Computed values

When ScZrSnC [P6̄m2, hexagonal] is calculated with DFT-PBEsol, the formation enthalpy is -0.84 eV per atom.

When the Ba(Y) defect in yttrium hexaboride (YB₆) [Pm3̄m, cubic] (1 in 4) is calculated with DFT (r2SCAN), the average DOS within approximately ±0.4 eV of the Fermi level is 0.112 states/eV per atom.

We ran r2SCAN+rVV10 on Mg₁₄GaSn [P6̄m2, hexagonal] and found that its average DOS within approximately ±0.4 eV of the Fermi level is 0.392 states/eV per atom.

When the neutral V(Ca) defect in Ca₂Pt₆Si₃ [P31m, trigonal] (33-atom cell, from the pure elements) is calculated with OFR2 (remark: doubtful: it includes the strain energy of another functional's geometry), the energy of formation is 3.90 eV.

When the (11-20) surface of Eu2H3Br [P-3m1] (5.9 Å film) is calculated with hybrid DFT (HSE06), the maximum site-projected spin moment is 6.728 μ_B.

We ran DFT (r2SCAN) on TaVCrC₂ [R3m, rhombohedral] (remark: without LO-TO splitting) and found that its ω_max(Γ) is 665 cm⁻¹.

We ran DFT (r2SCAN) on Si substituting for C in Hf4ZrC4 [I4/m] (1 in 16) and found that its lattice parameter a is 7.460 Å, its lattice parameter c is 4.661 Å, its average of the 6 shortest interatomic distances from the doping site is 2.485 Å and its volumetric strain based on volume per atom is 2.651 %.

When ordered CaMg₁.₅Zn₀.₅ [P6₃/mmc, hexagonal] is calculated with MACE-MPA-0 (machine-learned potential), the volume per atom is 26.1 Å3/atom.

We ran DFT-PBEsol on a (100) surface slab of Sr₂Ni₃ (about 8 Å thick) and found that its average DOS within approximately ±0.2 eV of the Fermi level is 1.184 states/eV per atom.

When a WAg(001) slab [Cmme, orthorhombic] (9.3 Å film) is calculated with hybrid DFT (HSE06), the average DOS within approximately ±0.2 eV of the Fermi level is 0.468 states/eV per atom.

We ran DFT (LDA) on ordered Ba₀.₂₅Ca₀.₇₅O [Pm3̄m, cubic] and found that its bulk modulus B0 is 110 GPa.

When a CaCdPb(101̄0) slab [P6̄2m, hexagonal] (13.3 Å film) is calculated with DFT (r2SCAN), the average nearest-neighbor distance is 3.077 Å, the slab thickness d between the centres of the outermost atoms is 12.16 Å and the minimum nearest-neighbour distance is 2.936 Å.

We ran DFT (r2SCAN) on the (100) surface of CaAu2GaAl [I-4m2] (6.2 Å film) and found that its surface energy per unit area is 1.01 J/m2.

We ran r2SCAN+D3(BJ) on a 2D form of PtPdTe₃Se [P3m1, trigonal] (2 layers) and found that its average nearest-neighbor distance is 2.652 Å, its distance between the outermost atomic planes is 18.09 Å and its average spacing between neighboring layers is 10.18 Å.

We ran rev-vdW-DF2 on an YRh₂Bi₂(010) slab [Pmmn, orthorhombic] (7.1 Å film) and found that its electron work function is 4.04 eV.

We ran PET-OMat-S (machine-learned potential) on Ba₃NiRu₂Ir₃Sb₄As₂ [C2, monoclinic] and found that its polycrystalline transverse sound velocity is 1.677 km s⁻¹ and its Debye temperature (elastic) is 193.8 K.

We ran hybrid DFT (HSE06) on ordered GaAs₀.₈Sb₀.₂ [I4̄m2, tetragonal] and found that its computed band gap is 0.92 eV.

We ran DFT (r2SCAN) on the (10-10) surface of Ba2MgSn6 [P-3m1] (18.0 Å film) and found that its electron work function is 2.85 eV.

We ran DFT (r2SCAN) on the Bi(Sn) defect in Pb₃SnO₆ [R3̄, rhombohedral] (1 in 4) and found that its lattice parameter a is 5.973 Å, its lattice parameter c is 14.35 Å, its average of the 6 shortest interatomic distances from the doping site is 2.139 Å and its volumetric strain based on volume per atom is 2.576 %.

When the Al(Sn) defect in Sr₂CaSnTe₄ [P2/m, monoclinic] (1 in 4) is calculated with vdW-DF (remark: doubtful: it includes the strain energy of another functional's geometry), the substitution energy is 0.79 eV.

We ran HLE17 on the (001) surface of PdAgF4 [P21/c] (11.2 Å film) and found that its computed min. direct gap is 0.339 eV.

When La₈Sb₅S₃ [R3̄m, rhombohedral] is calculated with hybrid DFT (HSE06), the elastic modulus C33 is 95.05 GPa, the elastic modulus C44 is 53.80 GPa, the Poisson's ratio (Voigt–Reuss–Hill average) is 0.255, the polycrystalline longitudinal elastic wave velocity vl is 4.336 km s⁻¹, the polycrystalline transverse sound velocity is 2.487 km s⁻¹ and the Debye temperature (elastic) is 261.3 K.

When a Fe₂Ge(100) slab [I4/mmm, tetragonal] (7.6 Å film) is calculated with PBEsol+DMFT, the computed band gap is 0.00 eV.

When the Hg(Ga) defect in 2H-gallium monoarsenide (1 in 18) is calculated with DFT (r2SCAN), the lattice parameter a is 4.002 Å, the lattice parameter c is 6.633 Å, the average of the 4 shortest interatomic distances from the doping site is 2.589 Å and the volumetric strain based on volume per atom is 1.099 %.